Q: What does r2SCAN give for CaHfF6 [P3]?
A: The magnetic moment is 0.0 μ_B/atom.